With PW6B95-D3(BJ)//ωB97X-D3(BJ), we obtain for an intermediate of the gas-phase ligand exchange Rh(EtCp)(CO)2 + AlH3 → RhH(CO)2 + AlH2(EtCp) (on the singlet surface, new bonds made with the old ones still present) (remark: not checked against measurements) an enthalpy at 298 K relative to the separated reactants of -56.1 kJ/mol. With RPBE, we obtain for RuSi in Pm-3m (in hydrostatic tension) (remark: past the first instability in r2SCAN) a hydrostatic tensile stress (at 6% mean linear strain) of 28.0 GPa, a hydrostatic tensile stress (at 8% mean linear strain) of 32.2 GPa, a hydrostatic tensile stress (at 10% mean linear strain) of 34.7 GPa, a hydrostatic tensile stress (at 12% mean linear strain) of 36.0 GPa, a hydrostatic tensile stress (at 14% mean linear strain) of 36.4 GPa and a hydrostatic tensile stress (at 16% mean linear strain) of 36.1 GPa. Calculations on an In atom (bonded to 6 O; 3.44 Å from the defect) at an O vacancy holding one H (charge +1; as H on metal; the missing O was bonded to 2 In and 2 Ga; nearest metals Ga at 1.6 Å, In at 2.2 Å, In at 2.3 Å, Ga at 2.6 Å and Ga at 3.6 Å) in amorphous oxide of In and Ga in the atomic ratio 1:1 with HSE06 on r2SCAN geometries (remark: such values missed their lab check, which had only other elements; a learned potential made the glass; the sign means little, as η is near 1) yield a quadrupole coupling C_Q of ¹¹⁵In of 248 MHz. Calculations on an O atom (bonded to 1 In, 2 Ga and 1 Zn; 2.55 Å from the defect) at interstitial H (charge -1; as H on metal; nearest metals In at 2.0 Å, In at 2.0 Å, Ga at 2.6 Å, Zn at 3.2 Å and In at 3.3 Å) in amorphous indium gallium zinc oxide with an atomic ratio of In:Ga:Zn = 2:3:1 with LAK on r2SCAN geometries (remark: such values missed their lab check; a learned potential made the glass; usually not the lowest form at this charge) yield a quadrupole coupling C_Q of ¹⁷O of 3.27 MHz. With LAK ΔSCF on r2SCAN geometries, we obtain for an In atom (neighbours O at 2.12, 2.25, 2.26, 2.30 and 2.33 Å; H at 1.79 Å; nearest metal In at 3.15 Å; 1.79 Å from the defect) at interstitial H (charge -1; as H on metal; nearest metals In at 1.8 Å, Zn at 2.6 Å, In at 3.1 Å, Zn at 3.1 Å and Zn at 3.1 Å) in amorphous In-Zn oxide (In:Zn = 1:1) (remark: not checked against measurements; a learned potential made the glass; usually not the lowest form at this charge; without the cell's charged background, about 0.2 eV higher per unit of positive charge) a core-level In 3d binding-energy shift (relative to its element's mean in the defect-free film) of -0.39 eV. With r2SCAN, we obtain for the 6 Ga atoms in amorphous In-Ga-Zn oxide (In:Ga:Zn = 5:1:6) (defect-free, quenched sample 7) (remark: such values missed their lab check; a learned potential made the glass) a mean size of the quadrupole coupling C_Q of ⁷¹Ga (over all) of 12.6 MHz. With rev-vdW-DF2, we obtain for HCO(ads) on PhEt/Ru(10-15) (PhEt coverage 1.8 nm⁻²) (1.69 nm² cell, PhEt: ethylbenzene) (remark: this method missed its lab check on clean surfaces) a formation energy (against CH4(g), H2O(g) and H2(g)) of 0.83 eV. Calculations on a Ga vacancy near the interface of a SiO2 layer on a GaN(1-100) substrate (3.4 Å from interface 2 on the GaN side, site with 4 N neighbors) with HSE06 (remark: one site in one model; this method missed its lab check) yield an isotropic N-14 hyperfine coupling of the atom with the most spin (charge state -2) of 39.1 MHz. Calculations on aqueous-phase Si–O bond scission by H3PO4 + H3O⁺ in the SiO2 model cluster Si(OH)F2-OSiH3 (3 extra explicit H2O, [preassociated etchant] = 1 M, associative mechanism) with ωB97M-V/C-PCM//B3LYP-D4 (remark: this method missed its lab check) yield a Gibbs energy barrier at 25 °C (largest rise from the reactants or any minimum reached first) of 81.8 kJ/mol and a log10 of the Eyring rate per bond in s⁻¹ (25 °C, 1 mol/L of preassociated etchant) of -1.5. With r2SCAN+rVV10 on rev-vdW-DF2 geometries, we obtain for an ordered monolayer of the carboxylic acid C7H6O2 (R-COOH → RCOO* + ½ H2, R = phenyl) on unfunctionalized NiAl(110) (Γ = 4.33 molecules nm⁻², 2/cell) (remark: this kind of calculation missed its lab check; such changes were mostly too negative) a change in work function on coating of -2.15 eV. With r2SCAN+rVV10 with HSE06 band edges + a hydrogenic model with r2SCAN's band mass, we obtain for the point defect I_P in cubic In4AsP3 in P-43m (ordered phase of the alloy) a transition level above valence band (+2/+1) of 1.12 eV, a transition level below conduction band (+2/+1) of 0.03 eV, a transition level above valence band (+1/0) of 1.14 eV and a transition level below conduction band (+1/0) of 0.01 eV. Calculations on the band of the O-H stretch of OH bonded to Si (one mode per cell) at the reacting site after the step Zr-O-H* + HfCl4 → Zr-O-HfCl3* + HCl (earlier: ZrCl4 binds at O-H and loses Cl as HCl, then H2O replaces the grafted group's Cl with OH, releasing HCl (three times)) on SiO2(101) (α-cristobalite, 4.9 single silanols/nm²) (lateral cell size 1.6 nm²) with rev-vdW-DF2 (remark: not checked against measurements; the product may have lower forms) yield an infrared intensity (per cell, field normal to the surface) of 2.2 km/mol. With r2SCAN+rVV10 on rev-vdW-DF2 geometries, we obtain for an ordered monolayer of the amine C10H6F17N (R-NH2 → RNH2*, R = 1H,1H,2H,2H-perfluorodecyl) on bare hexagonal La2O3(0001) (remark: not checked against measurements; a small difference, which magnifies errors) a reaction energy per added molecule (on going from 2.49 to 2.99 per nm², negative if favourable) of -2.2 eV and a reaction energy per added molecule (on going from 2.99 to 3.74 per nm², negative if favourable) of -1.4 eV. With ωB97X-D3(BJ), we obtain for gaseous RhH(EtCp)I a dipole moment of 6.14 D. With r2SCAN+rVV10, we obtain for a gain peak (mostly the antisymmetric C-H stretch of CH3 bonded to C) in the infrared difference spectrum (after less before, reacting groups only, field normal to the surface, 20 cm-1 line width) of the step ZnEt2 → ZnEt* + Et* on clean Mo(110) (lateral cell size 1.1 nm²) (remark: such values missed their lab check in r2SCAN+rVV10; the product may have lower forms) a harmonic wavenumber of 3016 cm-1. With PBEsol, we obtain for the band of the symmetric Si-O stretch of O bonded to C and Si (mixed with the skeletal bend at Si bonded to C and three O; the higher in wavenumber of 2 such; one mode per cell) at the reacting site after the step O-H* + SiPh(OMe)3 → O-SiPh(OMe)2* + MeOH on hydroxylated α-Al2O3(0001) slab bearing 15.3 bridging OH per square nanometer of surface (lateral cell size 1.4 nm²) (remark: not checked against measurements; the product may have lower forms) an infrared intensity (per cell, field normal to the surface) of 2.3 km/mol. With r2SCAN, we obtain for In on Hf's site next to Zr on Hf's site in monoclinic HfO2 in P21/c (charge -1) (remark: such values missed their lab check, which had only other elements) an initial-state Hf 4f binding-energy shift from the perfect crystal (one atom 2.7 Å from the defect's centre) of -0.29 eV, an initial-state Hf 4f binding-energy shift from the perfect crystal (one atom 3.1 Å from the defect's centre) of -0.29 eV and an initial-state Hf 4f binding-energy shift from the perfect crystal (one atom 4.1 Å from the defect's centre) of -0.29 eV. Calculations on a Zn atom (bonded to 4 O; 3.84 Å from the defect) at interstitial H (charge +1; as a hydroxyl; nearest metals Zn at 2.4 Å, Zn at 2.4 Å, Zn at 2.5 Å, Zn at 2.7 Å and In at 2.7 Å) in amorphous In-Ga-Zn oxide (In:Ga:Zn = 1:1:4) with HSE06 on r2SCAN geometries (remark: such values missed their lab check; a learned potential made the glass) yield a quadrupole coupling C_Q of ⁶⁷Zn of -7.4 MHz. With B3LYP-D4/C-PCM, we obtain for the second intermediate in the aqueous cleavage of the Ge-O bond of Ge(OH)F2-OSiH3 (a cluster model of SiGe's oxide) by acid hydrolysis with H3O⁺ (3 further explicit waters, etchant at 1 mol/L, associative path; at this point: adduct) a Ge-O distance (bond to the leaving group) of 1.775 Å. Calculations on the Si_As–Vac_As complex in GaAs (charge +1, spin 1/2, about Cs symmetry, nucleus: Ga with 4 As at 2.45 to 2.47 Å, 4.02 Å from the atom with the most spin, mean of 2 alike) with PBEsol on HSE06 geometries (remark: this charge is never the stable one; the isotropic part lacks core polarization) yield an isotropic ⁶⁹Ga hyperfine coupling a of 41.5 MHz and an axial ⁶⁹Ga hyperfine coupling b (A∥ = a + 2b) of 3.55 MHz. Calculations on the product complex of the gas-phase ligand exchange Ir(hfac)(CO)2 + BH3 → IrH(CO)2 + BH2OC(CF3)(CHC(CF3)(O)) (singlet; hfac: hexafluoroacetylacetonate) with ωB97X-D3(BJ) yield a B-O distance (bond that the reaction forms) of 1.47 Å and a B-O Mayer bond order (bond that the reaction forms) of 1.50. Calculations on Ni(tmeda)Cl2* + AlCl2* → Ni(tmeda)Cl* + AlCl3* on Al-terminated Ni2Al3(10-11) (tmeda: tetramethylethylenediamine) with r2SCAN+rVV10//rev-vdW-DF2 (remark: this method puts whole depositions too far uphill) yield a reaction energy (each species adsorbed separately) of -0.82 eV. Calculations on the In_Sn–N_O complex in rutile SnO2 in P42/mnm (charge +3, spin 1/2, about C1 symmetry, nucleus: Sn with 6 O at 2.02 to 2.35 Å, 3.38 Å from the atom with the most spin) with DD-PBE0 on HSE06 geometries (remark: the isotropic part lacks core polarization) yield an isotropic ¹¹⁹Sn hyperfine coupling a of -36.8 MHz and an axial ¹¹⁹Sn hyperfine coupling b (A∥ = a + 2b) of -2.61 MHz. Calculations on a surface Co atom (bonded to 9 Co, and to Zn of the adsorbate; level with the adsorbate-free surface's top heavy atom; one of 3 alike) beside reacted ZnMe2 (split into CH3Zn (on Co) and CH3 (on Co)) on bare Co(0001) (coverage 1.19 per nm²) with r2SCAN ΔSCF on r2SCAN+rVV10 geometries (remark: its lab check passed, but had no case like this; its calibration, in a metal, may not carry over; other products may be lower; about the mean of a spin-split line) yield a core-level Co 2p3/2 binding energy (from the Fermi level, calibrated to one measured line) of 778.38 eV. With rev-vdW-DF2, we obtain for an ordered monolayer of the alkyne C14H26 (R-C≡CH → RCC* + ½ H2, R = dodecyl) on clean Pt(111) (Γ = 3.75 molecules nm⁻², 1/cell) (remark: not checked against measurements) a reaction energy per molecule (from the uncoated surface and the gas, negative if favourable) of -2.24 eV, a reaction energy per area (from the uncoated surface and the gas, negative if favourable) of -8.4 eV/nm² and a work function of the uncoated surface of 5.99 eV. With RPBE ΔSCF on r2SCAN+rVV10 geometries, we obtain for an O atom (bonded to C and Hf, and to Cu of the surface; one of 2 alike) of intact adsorbed Hf(OtBu)4 on clean Cu(111) (coverage 0.67 × 10¹⁴ cm⁻²) (remark: not checked against measurements) a core-level O 1s binding-energy shift (relative to O bonded to C and Hf in gaseous Hf(OtBu)4, after adding the adsorbate-free surface's work function) of -0.80 eV. Calculations on the reaction Cl* → Cl(g) (desorption of a radical) at a surface As adatom on otherwise clean InAs(111)B-2×2 (a neighbouring As bears nothing, 1.92 nm² cell) with r2SCAN+rVV10 (remark: not checked against measurements) yield a desorption energy of 1.62 eV. Calculations on a shorted capacitor of polar (Pca21) Hf0.5Zr0.5O2 (001) on Ti-ended TiN(111) and under Nb-ended NbN(111) (8 cation planes thick, ordered alloy, rock-salt TiN and rock-salt NbN strained to fit the film, abrupt single-domain model, polarization counted from cubic fluorite, at the top electrode) with PBEsol with a finer k-mesh on r2SCAN+rVV10 geometries (remark: the same calculation in r2SCAN+rVV10 missed its lab check; an electrode reconstructed; a band edge may be pinned at the Fermi level; electrons in the film probably pin an interface's barrier; includes any change in the interface's bonding) yield a change in the electron barrier on polarization switching (pointing away from the electrode minus toward it) of 0.53 eV. With RPBE, we obtain for C at the Σ5 (001) twist grain boundary in fcc Ir (1.35 solute atoms per nm²) (remark: the same calculation in r2SCAN missed its lab check) a segregation energy from its most stable site in bulk Ir (negative if bound) (most stable site) of -1.03 eV. Calculations on F on C's site next to Sc on Si's site in 4H-SiC in P63mc (4H polytype, charge -1, spin 1/2, on the hexagonal site of Si and the quasi-cubic site of C, about Cs symmetry, nucleus: C with 4 Si at 1.88 to 1.94 Å, 3.46 Å from the atom with the most spin, mean of 2 alike) with HSE06 yield an isotropic ¹³C hyperfine coupling a of 41.7 MHz, an axial ¹³C hyperfine coupling b (A∥ = a + 2b) of 3.49 MHz, a net spin on the atom (in its Voronoi cell) of 0.047 electrons, a net s spin on the atom (in its PAW sphere) of 0.006 electrons and a net p spin on the atom (in its PAW sphere) of 0.017 electrons. With ωB97X-D3(BJ), we obtain for the transition state of the gas-phase ligand metathesis of MoO2F2 with SiCl4 yielding MoO2ClF and SiCl3F (S = 0 pathway) a Si-F distance (forming bond) of 1.77 Å and a Si-F Mayer bond order (forming bond) of 0.68. With HSE06, we obtain for the O_N–Vac_Ga complex in GaN (net spin moment: 1 μB for charge -1, 0 μB for charge -2) a transition level above valence band (-1/-2) of 1.84 eV and a transition level below conduction band (-1/-2) of 1.38 eV.